Task: estimate the HISS result for a Ga vacancy near the interface between HfO2 and GaAs(110) (1.1 Å into the GaAs from interface 2, the lower (110) face of GaAs against HfO2, site bonded to 3 As + 1 O) (remark: one site in one model; the defect moves or rebonds away from this site; the same calculation in HSE06 missed its lab check).
Answer: ε(0/-1) − E_VBM, GaAs 0.27 eV